Calculated properties

Calculations on CdZn2S3 (R3m) with GW (G0W0 from PBEsol) yield a computed largest gap near EF of 2.488 eV and a computed HOMO-LUMO gap of 2.488 eV.